Q: What does r2SCAN give for antipolar o-HfO$_2$ (Pbca) with 6.25% of cation sites occupied by Sr and 12.5% by Nb (unstressed, disorder represented by a single Hf$_{26}$Nb$_4$Sr$_2$O$_{64}$ quasirandom cell) (remark: not checked against measurements)?
A: The energy relative to the polar o-phase (Pca2_1) is -11.5 meV per formula unit.

Task: estimate the r2SCAN+rVV10 result for m-Hf$_{0.5}$Zr$_{0.5}$O$_2$ (space group P21/c) with substitutional Al at 3.12% and Gd at 3.12% of cation sites plus charge-compensating vacancies at 1.56% of O sites (unstressed, disorder represented by a single Hf$_{15}$Zr$_{15}$AlGdO$_{63}$ quasirandom cell) (remark: not checked against measurements).
Answer: energy relative to the polar o-phase (Pca2_1) -36.0 meV per formula unit

Task: estimate the HSE06 on r2SCAN+rVV10 geometries result for Pbcn-phase HfO$_2$ with Ba and W substituting 3.12% and 3.12% of the cations, respectively (unstressed, disorder represented by a single Hf$_{30}$BaWO$_{64}$ quasirandom cell) (remark: not checked against measurements).
Answer: energy relative to the polar o-phase (Pca2_1) -32.7 meV per formula unit

Task: estimate the r2SCAN+rVV10 result for antipolar o-ZrO$_2$ (Pbca) with 6.25% of cation sites occupied by Al and 3.12% by W (unstressed, disorder represented by a single Zr$_{29}$Al$_2$WO$_{64}$ quasirandom cell) (remark: not checked against measurements).
Answer: energy relative to the polar o-phase (Pca2_1) 5.6 meV per formula unit

Task: estimate the LDA result for P21/c ZrO$_2$ with 6.25% of the cations replaced by Tb, charge-balanced by O vacancies at 1.56% site concentration (unstressed, disorder represented by a single Zr$_{30}$Tb$_2$O$_{63}$ quasirandom cell) (remark: not checked against measurements).
Answer: energy relative to the polar o-phase (Pca2_1) -28.1 meV per formula unit

Task: estimate the HSE06 on r2SCAN+rVV10 geometries result for K-doped tetragonal (P42/nmc) HfO$_2$ with K on 6.25% of cation sites and compensating vacancies on 4.69% of O sites (unstressed, disorder represented by a single Hf$_{30}$K$_2$O$_{61}$ quasirandom cell) (remark: the same calculation in r2SCAN+rVV10 missed its lab check; the polar phase is strongly distorted; the tetragonal cell is distorted, and is tetragonal only on average).
Answer: energy relative to the polar o-phase (Pca2_1) -58.5 meV per formula unit

Q: What does LDA give for P21/c Hf$_{0.5}$Zr$_{0.5}$O$_2$ with 6.25% of the cations replaced by Pr, charge-balanced by O vacancies at 1.56% site concentration (unstressed, disorder represented by a single Hf$_{15}$Zr$_{15}$Pr$_2$O$_{63}$ quasirandom cell) (remark: not checked against measurements)?
A: The energy relative to the polar o-phase (Pca2_1) is -19.0 meV per formula unit.

Q: What does r2SCAN give for tetragonal (P42/nmc) Hf0.5Zr0.5O2 with Cr on 12.5% of the cation sites and compensating vacancies on 3.12% of the O sites (stress-free, one quasi-random Hf14Zr14Cr4O62 cell) (remark: the same calculation in r2SCAN+rVV10 missed its lab check; the tetragonal cell is distorted, and is tetragonal only on average)?
A: The energy relative to the polar o-phase (Pca2_1) is 20.6 meV per formula unit.

Task: estimate the PBEsol result for monoclinic Hf$_{0.5}$Zr$_{0.5}$O$_2$, space group P21/c, with Mg on 3.12% and Ta on 6.25% of cation sites (unstressed, disorder represented by a single Zr$_{15}$Hf$_{14}$Ta$_2$MgO$_{64}$ quasirandom cell) (remark: not checked against measurements).
Answer: energy relative to the polar o-phase (Pca2_1) -55.3 meV per formula unit

Task: estimate the PBEsol result for antipolar o-ZrO$_2$ (Pbca) with 6.25% of cation sites occupied by Mg and 6.25% by W (unstressed, disorder represented by a single Zr$_{28}$Mg$_2$W$_2$O$_{64}$ quasirandom cell) (remark: not checked against measurements).
Answer: energy relative to the polar o-phase (Pca2_1) -6.0 meV per formula unit

Task: estimate the r2SCAN result for monoclinic (P21/c) ZrO2 with Ho on 6.25% of the cation sites and compensating vacancies on 1.56% of the O sites (stress-free, one quasi-random Zr30Ho2O63 cell) (remark: not checked against measurements).
Answer: energy relative to the polar o-phase (Pca2_1) -42.8 meV per formula unit

Task: estimate the r2SCAN+rVV10 result for antipolar orthorhombic (Pbca) ZrO2 with Pr on 12.5% of the cation sites and compensating vacancies on 3.12% of the O sites (stress-free, one quasi-random Zr28Pr4O62 cell) (remark: not checked against measurements; the polar phase is strongly distorted).
Answer: energy relative to the polar o-phase (Pca2_1) 3.4 meV per formula unit

Task: estimate the HSE06 on r2SCAN+rVV10 geometries result for antipolar orthorhombic (Pbca) ZrO2 with N on 1.56% of the anion sites and Cl on 1.56% of the anion sites (stress-free, Zr32O62NCl cell) (remark: not checked against measurements).
Answer: energy relative to the polar o-phase (Pca2_1) -8.3 meV per formula unit

Q: What does LDA give for tetragonal (P42/nmc) HfO2 with Ba on 3.12% of the cation sites and Mo on 3.12% of the cation sites (stress-free, one quasi-random Hf30BaMoO64 cell) (remark: the same calculation in r2SCAN+rVV10 missed its lab check)?
A: The energy relative to the polar o-phase (Pca2_1) is 35.3 meV per formula unit.

Q: What does r2SCAN+rVV10 give for monoclinic (P21/c) ZrO2 with Ge on 6.25% of the cation sites and Ti on 6.25% of the cation sites (stress-free, one quasi-random Zr28Ge2Ti2O64 cell) (remark: not checked against measurements; the polar phase is strongly distorted)?
A: The energy relative to the polar o-phase (Pca2_1) is -22.9 meV per formula unit.

Task: estimate the r2SCAN result for antipolar orthorhombic (Pbca) Hf0.5Zr0.5O2 with Ca on 3.12% of the cation sites and Ta on 6.25% of the cation sites (stress-free, one quasi-random Zr15Hf14Ta2CaO64 cell) (remark: not checked against measurements).
Answer: energy relative to the polar o-phase (Pca2_1) -13.5 meV per formula unit